First-principles data

r2SCAN run on amorphous oxide with a metal composition of In:Ga:Zn = 2:1:1, O atom (bonded to 4 In; 3.27 Å from the defect) at an O vacancy holding one H (charge -1; as H on metal; the missing O was bonded to 1 In, 1 Ga and 1 Zn; nearest metals Zn at 1.9 Å, In at 2.2 Å, Ga at 2.4 Å, Ga at 3.0 Å and Ga at 3.4 Å) (remark: such values missed their lab check; a learned potential made the glass; metals trap two of the electrons, and in HSE06 such forms are almost never as stable as charge +1; includes a lasting rearrangement of the glass) finished: oxygen-17 quadrupolar coupling C_Q = -1.56 MHz, η (EFG) = 0.38
ωB97X-D3(BJ) run on gaseous GaHF2⁺, doublet, rearranged, cation of: difluorohydridogallium finished: harmonic frequency ω_1 (of 6 modes, lowest first) = 129 cm⁻¹, harmonic frequency ω_2 (of 6 modes, lowest first) = 285 cm⁻¹, harmonic frequency ω_3 (of 6 modes, lowest first) = 298 cm⁻¹, harmonic frequency ω_4 (of 6 modes, lowest first) = 520 cm⁻¹, harmonic frequency ω_5 (of 6 modes, lowest first) = 730 cm⁻¹, harmonic frequency ω_6 (of 6 modes, lowest first) = 3841 cm⁻¹
r2SCAN run on amorphous oxide with a metal composition of In:Ga:Zn = 1:3:2, Ga atom (bonded to 4 O; 3.50 Å from the defect) at an O vacancy holding two H (charge 0; as two H on metals; the missing O was bonded to 1 Ga and 3 Zn; nearest metals Ga at 1.8 Å, Zn at 2.0 Å, Zn at 2.2 Å, Zn at 2.2 Å and Ga at 3.0 Å) (remark: such values missed their lab check; a learned potential made the glass) finished: ⁷¹Ga QCC (C_Q) = -14.0 MHz, η (EFG) = 0.73
HSE06 on r2SCAN geometries run on amorphous oxide with a metal composition of In:Ga:Zn = 1:1:2, O atom (bonded to 1 In, 1 Ga and 2 Zn; 3.80 Å from the defect) at an O vacancy holding one H (charge -1; as H on metal; the missing O was bonded to 1 Ga and 2 Zn; nearest metals Zn at 1.6 Å, Zn at 1.9 Å, Ga at 2.0 Å, Zn at 2.9 Å and Ga at 3.3 Å) (remark: such values missed their lab check; a learned potential made the glass; it may ionize in a larger cell; metals trap two of the electrons, and in HSE06 such forms are almost never as stable as charge +1) finished: oxygen-17 quadrupolar coupling C_Q = 3.88 MHz
HSE06 run on alpha-quartz GeO2, P_O defect finished: d_min(P–O), q = +1 = 1.64 Å, off-center displacement of P (charge state +1) = 0.98 Å, d_min(P–Ge), q = 0 = 2.22 Å, off-center displacement of P (charge state 0) = 0.74 Å, d_min(P–Ge), q = -1 = 2.19 Å, off-center displacement of P (charge state -1) = 0.85 Å
r2SCAN+rVV10 run on amorphous HfO2 film surface with an areal OH density of 6.7/nm², HfI4 adsorbed on a full inhibitor layer of (dimethylamino)trimethylsilane (bound by SiMe3(NMe2) + H* → SiC3H9* + C2H7N; 2.5 per nm²), less one molecule per cell,, 1.19 nm² supercell (remark: it binds more strongly between the inhibitors; one patch of a glass that a learned potential made) finished: closest I···Hf contact, I of the molecule to Hf of the surface = 3.11 Å, closest Hf···O contact, Hf of the molecule to O of the surface = 2.13 Å, precursor Hf height above the top non-hydrogen atom of the undisturbed layer = -2.0 Å, sum of the Bader net atomic charges over the adsorbed molecule = 0.03 e
HSE06 on r2SCAN geometries run on amorphous oxide with a metal composition of In:Ga:Zn = 1:3:6, Zn atom (bonded to 4 O; 3.15 Å from the defect) at interstitial H (charge +1; as a hydroxyl; nearest metals Zn at 2.5 Å, Zn at 2.5 Å, Zn at 2.5 Å, In at 2.6 Å and Zn at 3.1 Å) (remark: such values missed their lab check; a learned potential made the glass) finished: C_Q(⁶⁷Zn) = -17.4 MHz
LAK on r2SCAN geometries run on glassy InGaZnO4, In atom (neighbours O at 2.13, 2.24, 2.27, 2.28 and 2.43 Å; nearest metal Ga at 2.98 Å; 2.12 Å from the defect) with the most spin in its sphere at an O vacancy (charge +1; the missing O was bonded to 1 In, 1 Ga and 1 Zn; nearest metals Ga at 1.8 Å, In at 2.1 Å, Zn at 2.7 Å, Zn at 3.0 Å and Ga at 3.4 Å) (remark: a learned potential made the glass; this form is never the stable one in HSE06) finished: s-projected atomic spin population (PAW sphere) = 0.087 electrons, p-projected spin density integrated over the atomic PAW sphere = 0.065 electrons, d-orbital spin population in the atom's PAW sphere = 0.008 electrons
scalar-relativistic Hartree-Fock run on an isolated pair of neutral Sr and La atoms, lowest electronic state found, relative to the separate atoms (remark: not checked against measurements) finished: V(r = 0.35 Å) = 8280.5 eV, V(r = 0.4 Å) = 5668.3 eV, V(r = 0.45 Å) = 4059.7 eV, V(r = 0.5 Å) = 3014.5 eV, V(r = 0.6 Å) = 1745.5 eV, V(r = 0.7 Å) = 1027.8 eV
r2SCAN run on V_O with NH added, near the amorphous HfO2/amorphous In2O3 interface, d_int = 1.3 Å (in a-In2O3, from interface #1) (remark: one site in one model; a nearby site is lower; a lower state of another sort isn't counted; a lower structure may be missing; its depth differs with its charge; not checked against measurements) finished: binding energy with respect to a gas-phase NH radical, positive when bound, with charge q = +2 before and after = 1.34 eV
r2SCAN+rVV10//rev-vdW-DF2 run on CH3C(O)CHCC(a) → CH2C(O)CHCC(a) + H(a) on the Si-terminated (111) face of CoSi2 (remark: the same calculation in rev-vdW-DF2 missed its lab check; the surface itself rearranges) finished: barrier height from the adsorbed reactant to the transition state = 1.25 eV
HSE06 run on interstitial O in amorphous In-Ga-Zn oxide (In:Ga:Zn = 2:1:2), at a site where it rests at charge 0 as a peroxide ion, with O bonded to Zn at 1.95 Å, In at 2.14 Å, and O bonded to In at 2.17 Å, In at 2.34 Å (remark: a learned potential made the glass; not checked against measurements, and a related check on crystals missed; the RPA puts such levels lower in energy; one site in one model) finished: (0/2-) thermodynamic transition level below the conduction band edge = 0.57 eV
optB88-vdW//rev-vdW-DF2 run on IrI3* on Al/Ir-terminated IrAl(110) (remark: the same calculation in rev-vdW-DF2 missed its lab check; some starts fell apart, so it may be short-lived) finished: adsorbate binding energy (negative = attractive) = -5.69 eV, formation energy, ΔE_form, using solid Ir, HI gas and H2 gas as references = -3.96 eV
rev-vdW-DF2 run on reaction RuCl2(CO)3(g) + 2 SiH(CH3)3(g) → Ru(s) + 2 SiCl(CH3)3(g) + 3 CO(g) + H2(g) (remark: this method missed its lab check, putting depositions too far uphill) finished: E_elec(products) − E_elec(reactants) = 0.17 eV, Gibbs reaction energy at 200 °C, all gases at 1 bar each = -1.85 eV, Gibbs reaction energy at 300 °C, all gases at 1 bar each = -2.23 eV, Gibbs reaction energy at 400 °C, all gases at 1 bar each = -2.60 eV
CCSD(T)//ωB97X-D3(BJ) run on SeH + Br⁻ channel of DEA to gaseous SeHBr (remark: not checked against measurements) finished: 0 K thermochemical threshold energy = -1.23 eV
ωB97X-D3(BJ) run on TiF4 + Al(C2H5)3 → Ti(C2H5)F3 + Al(C2H5)2F ligand-exchange transition state in the gas phase, singlet PES, step 2/2 finished: r(Al–F) for the bond made in the reaction = 1.72 Å, Mayer bond order of the Al–F bond formed in the reaction = 0.78
transition-state theory on ωB97M-V//r2SCAN+rVV10 run on methylated amorphous SiO2 (a model of SiOCH), with 2.8 Si-CH3 and 1.4 OH per nm², carrying the product of O-H* + Ru(PhEt)(Et-chd) → O-Ru(PhEt)(Et-chd·H)*, reaction Ru(PhEt)(Et-chd·H)* + H2 → RuH(PhEt)* + Et-chd·H2, 1.45 nm² cell, gas at 10 Pa (remark: not checked against measurements; a higher saddle may lie on the way; a lower path may exist; an unconfirmed saddle; its electronic state is in doubt; one patch of a glass that a learned potential made; the slab may have a lower form; with estimated vibrations) finished: lg(k/s⁻¹) for the reaction starting from the adsorbed state, 250 °C = -4.2
PBEsol run on hydroxylated wurtzite ZnO(0001) slab carrying 5.6 bridging OH groups per square nanometer, band of the antisymmetric Si-C stretch of CH3 bonded to Si (mixed with the rock of CH3 bonded to Si; one mode per cell) at the reacting site after the step O-H* + SiMe3(NMe2) → O-SiMe3* + HNMe2, cell area 1.1 nm² (remark: the slab has an unscreened polarization field; the product may have lower forms) finished: average bond length for the stretching mode = 1.883 Å
PBEsol run on MgO:Be (rock salt, 1 Be_Mg in 16 f.u.), (001)-oriented film under 0% biaxial strain, space group R3m, pseudocubic axes with a ≤ b, single domain, 0 K, constant strain (remark: the same calculation in r2SCAN+rVV10 missed its lab check; r2SCAN+rVV10 misses the rise in permittivity seen in real (Be,Mg)O films) finished: smallest eigenvalue of the static dielectric tensor = 10.2, intermediate principal static dielectric constant = 10.2, largest principal zero-frequency dielectric constant = 11.0
RPBE on rescaled r2SCAN geometries run on Os [P6_3/mmc, no. 194], freestanding [10-10]-oriented nanowire, 0.95 nm in diameter,, 24 atoms/cell (remark: functionals differ widely on its moments) finished: density of states at the Fermi level = 1.22 states/(eV atom)
r2SCAN run on amorphous In-Ga-Zn oxide (In:Ga:Zn = 3:1:2), 96 O atoms, defect-free, quenched sample 7 (remark: not checked against measurements; a learned potential made the glass) finished: average initial-state O 1s binding energy shift of the 4 atoms bonded to 2 In and 1 Ga, relative to the average over all O atoms = -0.08 eV, average initial-state O 1s binding energy shift of the 3 atoms bonded to 2 In and 2 Ga, relative to the average over all O atoms = 0.33 eV, mean initial-state ΔE_B(O 1s) of the 11 atoms bonded to 2 In, 1 Ga and 1 Zn (vs. mean of all O) = 0.10 eV, average initial-state O 1s binding energy shift of the 6 atoms bonded to 2 In and 1 Zn, relative to the average over all O atoms = -0.23 eV, average initial-state O 1s binding energy shift of the 9 atoms bonded to 2 In and 2 Zn, relative to the average over all O atoms = 0.08 eV, mean initial-state ΔE_B(O 1s) for the 3 sites with O–In coordination number 3 (zero at the mean of all O sites) = -0.41 eV
r2SCAN run on SiGe:B (F-43m, N_B = 7.3×10²⁰ cm⁻³, 3.12% of Ge sites), ordered alloy, periodically repeated neutral dopants, lattice constants fixed at the undoped r2SCAN values, no SOC (remark: not checked against measurements) finished: free-hole count per dopant = 1
HSE06 run on zinc-blende AlAs [F-43m, no. 216], O_As defect, lowest-energy configuration for each charge state (remark: not checked against measurements) finished: (0/-1) charge transition level above the VBM at +1.5% hydrostatic volume change = 1.438 eV
r2SCAN+rVV10 on rescaled r2SCAN geometries run on Si2Ti [Cmcm, no. 63], O bound to the Si vacancy, lowest-energy Si site, O coordinated by 1 Si and 2 Ti (remark: not checked against measurements) finished: binding energy of interstitial oxygen to the vacancy excluding ZPE (positive for attraction) = 1.21 eV, vacancy trap binding energy for the oxygen interstitial (attraction positive, r2SCAN ZPVE included) = 1.23 eV